TPSS predicts that tetragonal Zn6NbTi (space group P4/mmm) has a volume of 14.5 Å³/atom.

GGA-PBEsol predicts that rhombohedral Sn2AgSb (space group R-3m) has a volume of 25.3 Å³/atom.

GGA-PBEsol predicts that MgCd2Zn5O8 (space group P3m1) (remark: doubtful: the gap is so narrow that the bands may be inverted) has a hole mass (harmonic mean over directions) of 0.449 m_e.

HSE06+D3(BJ) predicts that trigonal ReTaS3Se (space group P3m1) has an elastic constant C33 of 100.9 GPa, an elastic constant C44 of 21.51 GPa and a Poisson's ratio (Hill average) of 0.328.